When hexagonal WSe2(0001) on hexagonal MoS2(0001) is calculated with r2SCAN+rVV10, the work of interfacial separation is 0.408 J/m^2, the d_min (film–substrate) is 3.62 Å and the interfacial dipole is -0.180 eV.
When monoclinic ZnV2O6(10-1) on rhombohedral Al4C3(0001) is calculated with r2SCAN+rVV10, the work of interfacial separation is 1.08 J/m^2, the d_min (film–substrate) is 1.88 Å and the interfacial dipole is 1.24 eV.
When tetragonal NbBO4(100) on tetragonal CuGaSe2(101) is calculated with r2SCAN+rVV10, the work of interfacial separation is 0.409 J/m^2, the d_min (film–substrate) is 1.96 Å and the interfacial dipole is -0.0117 eV.
When cubic CeO2(110) on orthorhombic LaGaO3(001) is calculated with r2SCAN+rVV10, the work of interfacial separation is 1.52 J/m^2, the d_min (film–substrate) is 2.29 Å and the interfacial dipole is -1.54 eV.